DFT results

1. ordered Si$_{0.5}$Ge$_{0.25}$Sn$_{0.25}$ (R3m), point defect Ga$_{\mathrm{Sn}}$, 1 in 7: DFT-LDA (remark: doubtful: it includes the strain energy of another functional's geometry) substitution energy E$_{sub}$ -0.12 eV
2. ordered W$_{0.25}$Mo$_{0.75}$N (Cm), point defect Zr$_{\mathrm{W}}$ (site 1 of 2), 1 in 4: r2SCAN meta-GGA (remark: doubtful) substitution energy E$_{sub}$ -2.34 eV
3. ordered In$_{1.5}$Al$_{0.5}$O$_3$ (R3), point defect Zr$_{\mathrm{Al}}$, 1 in 4: MACE-MPA-0+D3(BJ) (machine-learned potential) substitution energy E$_{sub}$ -0.70 eV
4. Mn$_3$Cd$_2$O$_8$ (P6$_3$mc), point defect F$_{\mathrm{O}}$ (next to 3 Mn), 1 in 16: GGA-PBE substitution energy E$_{sub}$ -0.56 eV
5. NbHfC$_2$ (R-3m), point defect Mo$_{\mathrm{Nb}}$, 1 in 7: GGA-PBEsol substitution energy E$_{sub}$ 1.30 eV
6. Sc5InN6 (P2/m), O substituting for N (site 3 of 4), 1 in 12: GGA-PBE substitution energy E$_{sub}$ -2.74 eV
7. gallium monoarsenide (I-4m2), point defect Cd$_{\mathrm{Ga}}$, under -3% of biaxial strain in the (001) plane, 1 in 16: DFT-LDA (remark: doubtful: it includes the strain energy of another functional's geometry) substitution energy E$_{sub}$ 1.11 eV
8. NiPtHf$_2$Ge$_2$ (P-4m2), point defect Ag$_{\mathrm{Ni}}$, 1 in 4: optB88-vdW (remark: doubtful: it includes the strain energy of another functional's geometry) substitution energy E$_{sub}$ 2.42 eV
9. ferroelectric lithium metatantalate (R3c), point defect Ti$_{\mathrm{Ta}}$, 1 in 8: GGA-PBEsol substitution energy E$_{sub}$ 2.42 eV
10. In$_3$PSb$_2$ (P3m1), point defect Te$_{\mathrm{Sb}}$ (site 1 of 2), 1 in 8: r2SCAN meta-GGA substitution energy E$_{sub}$ 0.01 eV
11. ordered Ge$_{1.5}$Si$_{1.5}$N$_4$ (Pm), point defect C$_{\mathrm{N}}$ (site 3 of 8), 1 in 16: DFT-LDA substitution energy E$_{sub}$ 3.63 eV
12. GeSi2N4 (R3m), C substituting for N (site 3 of 4), 1 in 16: r2SCAN meta-GGA substitution energy E$_{sub}$ 3.90 eV